Simulation summary

compound & space group & method & result \\
\hline
tetragonal Rb2AgIrCl6 & I4/m & PET-MAD-S 1.6 (machine-learned potential) & stiffness matrix element C44 5.07 GPa; isotropic Poisson ratio (VRH) 0.407; longitudinal sound speed in the polycrystalline material 3.126 km/s; aggregate shear-wave velocity VS 1.238 km/s; θD from the mean sound velocity 141.4 K \\
orthorhombic ordered Mg0.5Hg0.5S & Pmmn & r2SCAN & density of electronic states g(E) within roughly 0.2 eV on either side of the Fermi level 0.060 states/eV per atom \\